{"compound": "Ge (germanium)", "system": "Re substitutional (ReGe), defect charge of -1", "method": "r²SCAN", "isotropic on-site force constant of Re [eV/Å²]": 21.5}
{"compound": "cubic C (carbon)", "space_group": "Fd-3m, no. 227", "system": "Re substitutional (ReC), defect charge of -1", "method": "GGA-PBEsol", "remark": "from a small supercell, whose images affect the defect strongly", "isotropic on-site force constant of Re [eV/Å²]": 55.1}
{"compound": "zincblende GeSi", "space_group": "F-43m, no. 216", "system": "Re-for-Si substitution (ReSi), ordered structure, -1 charge state", "method": "GGA-PBEsol", "isotropic on-site force constant of Re [eV/Å²]": 20.8}
{"compound": "wurtzite AlN", "space_group": "P63mc", "system": "Re on Al's site, neutral", "method": "GGA-PBEsol", "on-site force constant of Re along the softest direction [eV/Å²]": 15.3, "intermediate principal value of the onsite force-constant tensor Φii of the rhenium atom [eV/Å²]": 37.8, "Re self-force constant along the stiffest principal axis [eV/Å²]": 37.8}
{"compound": "α-alumina", "space_group": "R-3c, no. 167", "system": "Re-for-Al substitution (ReAl), charge state +1, 3 unpaired electrons", "method": "GGA-PBEsol", "on-site force constant of Re along the softest direction [eV/Å²]": 38.3, "intermediate principal value of the onsite force-constant tensor Φii of the rhenium atom [eV/Å²]": 43.5, "Re self-force constant along the stiffest principal axis [eV/Å²]": 43.5}
{"compound": "GaAs (gallium arsenide)", "system": "Re-for-Ga substitution (ReGa), electrically neutral", "method": "GGA-PBEsol", "remark": "from a small supercell, whose images affect the defect strongly", "isotropic on-site force constant of Re [eV/Å²]": 21.0}